Calculated properties

## La3Au4Ga4 (Immm)
DFT-r2SCAN results
R(450 nm): 45 %
R(550 nm): 51 %
R(633 nm): 52 %
R(650 nm): 53 %

## Ni3Cu (I4/mmm, #139)
DFT-r2SCAN results
R(450 nm): 63 %
R(550 nm): 66 %
R(633 nm): 69 %
R(650 nm): 70 %

## Hf2TiIr3 (Immm, #71)
DFT-r2SCAN results
R(450 nm): 52 %
R(550 nm): 51 %
R(633 nm): 50 %
R(650 nm): 50 %

## Y3Pd2In (P4/mmm)
DFT-r2SCAN results
R(450 nm): 40 %
R(550 nm): 52 %
R(633 nm): 48 %
R(650 nm): 47 %

## La4CSe2S (P2/m, #10)
r2SCAN+rVV10 results
R(450 nm): 19 %
R(550 nm): 16 %
R(633 nm): 22 %
R(650 nm): 23 %

## PtSbS (Pca21, #29)
DFT-r2SCAN results
R(450 nm): 41 %
R(550 nm): 44 %
R(633 nm): 49 %
R(650 nm): 49 %

## Ni2RhZn2 (C2/m, #12)
DFT-r2SCAN results
R(450 nm): 58 %
R(550 nm): 61 %
R(633 nm): 63 %
R(650 nm): 64 %

## BaNi6Ga12 (R-3m, #166)
DFT-r2SCAN results
R(450 nm): 56 %
R(550 nm): 59 %
R(633 nm): 62 %
R(650 nm): 63 %